DFT results

gaseous IrCp(vtms)⁻ (doublet, rearranged, anion of: (cyclopentadienyl)(vinyltrimethylsilane)iridium) was studied in ωB97X-D3(BJ), where its Hirshfeld atomic charge of Ir equals 0.02 e and its integrated spin density on the Ir atom (Hirshfeld partitioning) equals 0.73.